Crystal & Space group & Functional & Splitting between the spin-up and spin-down conduction band minima [eV] & Interband spacing to the next-higher band at the electron band edge [eV] & Minimum energy spacing between the highest and second-highest valence bands near the band edge [eV] & Hole effective mass in the lightest direction [m0] & Largest principal effective mass of holes [m0] & Depth of the highest opposite-spin valence state below the valence band maximum [eV] \\
\hline
cadmium zinc selenide CdZn₃Se₄ & P4̄3m & a calculation of effective masses (r2SCAN on HSE06's structure, without spin-orbit coupling) & 0.00 & 1.92 & 0.00 & 0.76 & 0.76 & 0.00 \\
hafnium tin oxide HfSnO₄ & Cmmm & a calculation of effective masses (r2SCAN on HSE06's structure, without spin-orbit coupling) & 0.00 & 2.02 & 0.52 & 1.71 & 2.11 & 0.00 \\
magnesium cadmium selenide MgCdSe₂ & P4̄m2 & a calculation of effective masses (r2SCAN on HSE06's structure, without spin-orbit coupling) & 0.00 & 1.75 & 0.00 & 0.96 & 1.17 & 0.00 \\
gallium aluminum phosphide GaAlP₂ & P4̄m2 & a calculation of effective masses (r2SCAN on HSE06's structure, without spin-orbit coupling) & 0.00 & 0.15 & 0.00 & 0.50 & 0.53 & 0.00 \\